Calculated properties

At the PBEsol on HSE06 geometries level, Oᵢ–Ti_Si in 4H-silicon carbide (4H polytype, charge -1, spin 1/2, on the quasi-cubic site of Si, about Cs symmetry, nucleus: C with 4 Si at 1.87 to 1.89 Å, 3.5 Å from the atom with the most spin, mean of 2 alike) (remark: this charge is never the stable one; sensitive to the k-mesh) shows an isotropic ¹³C hyperfine coupling a of 22.5 MHz, an axial ¹³C hyperfine coupling b (A∥ = a + 2b) of 0.54 MHz and a net spin on the atom (in its Voronoi cell) of 0.018 electrons.
According to DD-PBE0 on HSE06 geometries, B_C–Al_C in carbon (space group Fd3̄m, cubic) (charge +1, spin 1/2, about Cs symmetry, nucleus: C with 4 C at 1.50 to 1.56 Å, 1.5 Å from the atom with the most spin, mean of 2 alike) (remark: probably depends on the cell's size) has an isotropic ¹³C hyperfine coupling a of -6.11 MHz, an axial ¹³C hyperfine coupling b (A∥ = a + 2b) of 3.34 MHz and a net spin on the atom (in its Voronoi cell) of 0.017 electrons.